formula & symmetry & system & theory & bulk modulus B [GPa] \\
\hline
Ta₂MoFe & Fm3̄m, No. 225 & - & PBEsol & 249 \\
Cu₂SnBi & P3̄m1, No. 164 & P3̄m1 chemical order, 25% hetero-pairs & PET-OMat-S (machine-learned potential) & 67 \\
Nb₂NiSb & P2₁/m, No. 11 & same cell size and shape as Nb₂NiAs & r2SCAN & 282 \\
Zr₂FeRh & Fm3̄m, No. 225 & - & MACE-MPA-0 (machine-learned potential) & 146 \\
MgTiCdGa & Pmmm & - & r2SCAN & 87 \\
NbMoC2 & P-6 & - & PET-OMat-S (machine-learned potential) & 309 \\
MgHg5S2Te4 & P3m1 & - & PBEsol & 44 \\
RuGa & Immm, No. 71 & - & PET-MAD-S 1.6 (machine-learned potential) & 182 \\
Nb₂Cu₅Al & Pmmm, No. 47 & - & PET-OMat-S (machine-learned potential) & 142 \\
Ba₇Ga₃O₂ & Cmmm, No. 65 & - & SevenNet-l3i5 (machine-learned potential) & 30 \\
Zr₆RuIn₂ & P6̄2m, No. 189 & - & HSE06 & 104 \\
ordered ScSe₀.₂₅S₀.₇₅ & Cmmm, No. 65 & - & PET-OMAD-S (machine-learned potential) & 96 \\
La2CoAuC & P4/mmm & - & r2SCAN & 101 \\
Li₂TeBr₆ & R3̄, No. 148 & - & rev-vdW-DF2 & 16 \\
RbMg₄Bi₃ & P4/mmm, No. 123 & - & SevenNet-l3i5 (machine-learned potential) & 18 \\
ZrPdAuIn & F4̄3m, No. 216 & - & r2SCAN & 146 \\